First-principles data

formula	space group	system	method	volume [Å³/atom]
Hf5Zr3N8	P2/m	-	MACE-MPA-0 (machine-learned potential)	11.9
Ru3CuAl2	P3m1	-	HSE06 hybrid DFT	13.4
Ca5MgIr2O12	P1	-	SevenNet-l3i5 (machine-learned potential)	13.7
MgZn2F6	P-31m	-	DFT (PBEsol)	11.2
Y6ScInN8	P2/m	-1% biaxial strain in the (100) plane	PET-MAD-S 1.6 (machine-learned potential)	13.8
Hf5MnRh4	P4/mmm	-	r2SCAN meta-GGA	16.8
PdPtCu2O4	P2/m	[001] axis strained uniaxially by -1%	MACE-MPA-0 (machine-learned potential)	11.4
Sr3Ga2S6	I4/mmm	-	DFT (PBEsol)	23.3